formula	symmetry	theory	result
CoPbH3	Cmcm	DFT-LDA	density of states within about 0.2 eV of the Fermi level 0.463 states/eV per atom
NiPt2Fe	No. 123	vdW-DF-C09	density of states within about 0.2 eV of the Fermi level 0.870 states/eV per atom; spin polarisation near the Fermi level -53.22 %; largest spin moment on one atom 3.144 μB